Within PBE0, K<sub>2</sub>CdCl<sub>2</sub>Br<sub>2</sub> [I4/mmm] (lattice fixed to that of Rb<sub>2</sub>CdCl<sub>2</sub>Br<sub>2</sub>) is found to have a calculated band gap of 4.72 eV.

Within hybrid DFT (HSE06), BaPd2Si [R-3m] (on the lattice of BaPd2Ga) is found to have a calculated band gap of 0.00 eV.

ordered Sn<sub>0.25</sub>Ge<sub>0.75</sub>Se<sub>0.25</sub>Te<sub>0.75</sub> [Pm] ((001)-plane biaxial strain: -1.5%) was studied in r²SCAN+rVV10 (remark: doubtful: the gap is so narrow that the bands may be crossed or inverted), where its calculated band gap equals 0.07 eV.

Within DD-r²SCANH+SOC, TaPO<sub>5</sub> [P4/nmm] is found to have a calculated band gap of 6.72 eV.